Crystal, Case, Functional, Bond distance of the new Cl–Ti bond in the final state [angstrom], Bond distance of the new C–O bond in the final state [angstrom]
pristine anatase TiO2(101), "ligand transfer O* + CCl4 → O-CCl3* + Cl*, which hands Cl to a top Ti atom (originally bonded to 5 O), 1.55 nm² slab cell", r²SCAN+rVV10, 2.24, 1.25